First-principles data

According to RPA, on RPBE's structures, the (100) surface of Fe4Pt [I4/m] has an adsorption energy of H in the RPA of -0.49 eV.
At the RPA, on RPBE's structures level, Chevrel-phase Mo₃Te₄(10-11) (sites: 1) (remark: relaxed again to a volume 8% larger than its try's) shows an adsorption energy of H in the RPA of 0.12 eV.
At the the study of adsorption in the RPA (on RPBE's orbitals and r²SCAN+rVV10's structures) level, the (001) surface of anti-Ruddlesden-Popper Sr4Sb2O [I4/mmm] (sites: 1) shows an adsorption energy of H in the RPA of 0.85 eV.
At the RPA, on RPBE's structures level, SmMgPd(0001) [P-62m, hexagonal] shows an adsorption energy of H in the RPA of -0.73 eV.